Calculated properties

When a slab model of the (001) surface of In2ScZn (t_film ≈ 7 Å, surface ∥ parent {0001}_hex) is calculated with GGA-PBEsol, the length of lattice vector a is 6.176 Å, the lattice parameter b is 10.40 Å, the average distance from each atom to its closest neighbor is 2.902 Å and the geometric thickness (center to center of the outermost atoms) is 5.228 Å.